| Compound | Space group | Case | Theory | Remark | Result |
|---|---|---|---|---|---|
| rock-salt MgO | - | point defect Ce_Mg, charge +2, no free-carrier scattering, 1e20 defects/cm³ | HSE06 (partly with r²SCAN force constants) + T-matrix and Boltzmann transport | the same calculation in r2SCAN missed its lab check on dopants that give free carriers; the defect's scattering is probably a little low | average inverse relaxation time for phonon-defect scattering at 2 THz (force-constant change ΔK only) 0.37 ns⁻¹; average inverse relaxation time for phonon-defect scattering at 3 THz (force-constant change ΔK only) 2.2 ns⁻¹; average inverse relaxation time for phonon-defect scattering at 4 THz (force-constant change ΔK only) 7.3 ns⁻¹; average inverse relaxation time for phonon-defect scattering at 6 THz (force-constant change ΔK only) 50 ns⁻¹; average inverse relaxation time for phonon-defect scattering at 8 THz (force-constant change ΔK only) 150 ns⁻¹; average inverse relaxation time for phonon-defect scattering at 12 THz (force-constant change ΔK only) 230 ns⁻¹ |
| interstitial O in amorphous In-Ga-Zn oxide (In:Ga:Zn = 2:1:3) | - | at a site where it rests at charge 0 as a peroxide ion, with O bonded to Zn at 2.14 Å, In at 2.27 Å, In at 2.34 Å, and O bonded to Zn at 2.06 Å, Zn at 2.07 Å, Ga at 2.23 Å | DFT-r2SCAN | a learned potential made the glass; not checked against measurements, and a related check on crystals missed; a single hole may be bound too weakly; one site in one model | acceptor level (0/-1) below E_c -0.31 eV; acceptor level (0/-1) above E_v 1.43 eV |
| SiMe3(NMe2) adsorbed on a free monolayer of MoS2, with one top S in 16 missing | - | coverage 0.72 per nm², intact | ωB97M-V//r²SCAN+rVV10 | not checked against measurements | E_ads (negative for stable adsorption) -0.73 eV |
| decomposition of surface-bound NH3 to surface-bound NH2 and H on Mo(110) with 2.7 coadsorbed CH2CHCH2 per nm² | - | 1.12 nm² cell | harmonic transition-state theory on optB88-vdW//rev-vdW-DF2 | the same calculation in rev-vdW-DF2 missed its lab check on clean surfaces' barriers; the barrier may be too high, as the path starts above the reactants' lowest state; any barrier to entering the layer is left out | log10 of the reactive sticking probability at 300 °C, assuming no blocking by the layer -2.5 |
| SiCl3OCH(CH2N(CH3)2)(CH3) adsorbed on Si-terminated NiSi2(111) | - | - | rev-vdW-DF2 | - | change in zero-point energy upon adsorption 0.06 eV; adsorbate net charge from Bader charge analysis -0.03 e; Δφ on adsorption at 1.54 nm² per adsorbate -0.67 eV; ω_max of the adsorbate (harmonic) 3037 cm⁻¹ |
| N_O in amorphous In-Ga oxide (In:Ga = 2:1) | - | at an O site originally bonded to In at 2.12 Å, In at 2.15 Å, In at 2.24 Å, In at 2.26 Å | DD-PBE0 | a learned potential made the glass; not checked against measurements, and a related check on crystals missed; one site in one model | transition level (+1/-1) below E_c 0.69 eV; transition level (+1/-1) above E_v 2.47 eV |
| amorphous Al2O3 bearing 7.2 OH groups per square nanometer | - | Al atom (bonded to C and 2 Cl, and to O of the surface) of intact adsorbed AlMeCl2, coverage 0.90 per nm² | r²SCAN on r²SCAN+rVV10 geometries | one small patch, and a learned potential made the glass; the surface is metastable, as it has a lower form | ground-state Bader charge of Al 2.37 e; Q_Bader of Al (final state, incl. core-hole charge) 2.54 e; adsorbate Bader electron gain in the core-hole state (overstates charge transfer) 0.17 |
| NiWP2 | #194 | r2SCAN structure | DFT-r2SCAN | - | ballistic-limit conductance per cross-sectional area, current crossing the (0001) plane 0.356 ×10¹⁵ S/m²; ballistic-limit conductance per cross-sectional area, current crossing the (10-10) plane 0.346 ×10¹⁵ S/m²; ballistic-limit conductance per cross-sectional area, current crossing the (11-20) plane 0.341 ×10¹⁵ S/m²; ballistic-limit conductance per cross-sectional area, current crossing the (10-11) plane 0.350 ×10¹⁵ S/m² |